Computed values

At the HSE06 level, K2HfAs6O12 (P-3) shows a theoretical smallest valence-to-conduction band separation at the same k-point of 4.61 eV and a theoretical Eg^SOC of 4.35 eV. According to r²SCAN, sodium borofluoride (NaBF4) (F-43m) has a theoretical smallest valence-to-conduction band separation at the same k-point of 7.08 eV. At the HSE06 level, LaMoBO6 (P21) shows a theoretical smallest valence-to-conduction band separation at the same k-point of 5.51 eV and a mass density of 4.91 g cm⁻³. At the HSE06 level, Sc4C3 (I-43d) shows a theoretical smallest valence-to-conduction band separation at the same k-point of 1.03 eV, a mass density of 3.85 g cm⁻³ and a ΔE vs. competing phases of -39 meV per atom. At the HSE06 level, cadmium selenate (CdSeO4) (Pmn21) shows a theoretical smallest valence-to-conduction band separation at the same k-point of 4.35 eV. According to r²SCAN+D4, iodine(I) bromide (IBr) (Cmcm) has a theoretical smallest valence-to-conduction band separation at the same k-point of 1.74 eV. At the HSE06 level, RbTl3Br4 (Pm-3m) shows a theoretical smallest valence-to-conduction band separation at the same k-point of 2.79 eV. At the HSE06 level, AuBI4 (P-42c) shows a theoretical smallest valence-to-conduction band separation at the same k-point of 2.86 eV. At the HSE06 level, Be2SiSe4 (I-4) shows a theoretical smallest valence-to-conduction band separation at the same k-point of 2.89 eV. According to HSE06, InGa2Se3 (C2/m) has a theoretical smallest valence-to-conduction band separation at the same k-point of 1.44 eV. According to HSE06, Cs4Sn2Bi3As (Cm) has a theoretical smallest valence-to-conduction band separation at the same k-point of 1.16 eV. At the HSE06 level, MgCuP (Pnma) shows a theoretical smallest valence-to-conduction band separation at the same k-point of 1.44 eV. According to HSE06, H20Si17O7F14 (P1) has a theoretical smallest valence-to-conduction band separation at the same k-point of 4.74 eV. At the HSE06 level, silver monoiodide (AgI) (Fm-3m) shows a theoretical smallest valence-to-conduction band separation at the same k-point of 3.55 eV. When AgI (wurtzite, P63mc) is measured, the band gap is 2.8 eV (300 K). According to HSE06, K2SrZn2O4 (C2/m) has a theoretical smallest valence-to-conduction band separation at the same k-point of 3.56 eV. According to HSE06, NaPbLaCl6 (P3) has a theoretical smallest valence-to-conduction band separation at the same k-point of 5.39 eV.